{"formula": "Si7C", "sg": "C2/m, no. 12", "xc": "DFT-r2SCAN", "lattice constant a [Å]": 24.02, "lattice constant b [Å]": 3.646, "lattice constant c [Å]": 6.365, "density [g/cm³]": 2.496, "mean distance to the nearest neighbour [Å]": 2.140, "β of the conventional cell [°]": 95.20}
{"formula": "SnGeSi14", "sg": "P-42m", "xc": "DFT-PBE", "electron effective mass [m_e]": 0.27}